Calculated properties

1. Au2AsPSe8 (space group No. 1): HSE06+D3(BJ) calculated lowest direct band-gap energy E_dir 1.521 eV
2. Al2PSb (space group No. 26), -1.2% uniaxial strain along [001]: HISS calculated lowest direct band-gap energy E_dir 1.717 eV
3. GaAl2PAs2 (space group No. 156), at 2 GPa: mBJ calculated lowest direct band-gap energy E_dir 2.357 eV
4. Li2InAlSeS3 (space group No. 1), +1.6% biaxial strain in the (001) plane: HSE calculated lowest direct band-gap energy E_dir 3.739 eV, strain energy Es 1.442 meV atom⁻¹, average in-plane stress (σxx + σyy)/2 (tensile > 0) 0.642 GPa
5. Al2BP3 (space group No. 156), at 4.5 GPa: HSE calculated lowest direct band-gap energy E_dir 2.266 eV
6. CsNaHgS2 (space group No. 119): TPSS calculated lowest direct band-gap energy E_dir 1.031 eV
7. Na2K2SSe (space group No. 99): evGW0@r2SCAN calculated lowest direct band-gap energy E_dir 3.527 eV
8. Be3CdZn2Se6 (space group No. 156): GW (G0W0@HSE06) calculated lowest direct band-gap energy E_dir 2.811 eV